First-principles data

| Formula | System | Functional | Result |
|---|---|---|---|
| the gas-phase ligand exchange MoHCl4 + BH3 → MoH2Cl3 + BH2Cl | - | ωB97X-D3(BJ) | Mo-Cl distance (reacting bond in the first reactant) 2.26 Å; Mo-Cl Mayer bond order (reacting bond in the first reactant) 1.12; Hirshfeld charge on the Mo in the first reactant 0.61 e; B-H distance (reacting bond in the second reactant) 1.20 Å; B-H Mayer bond order (reacting bond in the second reactant) 0.98; Hirshfeld charge on the B in the second reactant 0.18 e |
| transition state of the gas-phase abstraction Mo((CH3)3CN)2Cl2 + CH3 → Mo((CH3)3CN)2Cl + CH3Cl | doublet path | ωB97X-D3(BJ) | Mo-Cl distance (breaking bond) 2.30 Å; Mo-Cl Mayer bond order (breaking bond) 0.85; C-Cl distance (forming bond) 2.15 Å; C-Cl Mayer bond order (forming bond) 0.47 |